Simulation summary

Janus SnSSe (space group P3m1), sheet, 2 layers | PBEsol+D3 (remark: doubtful) | CBM depth below vacuum 5.5 eV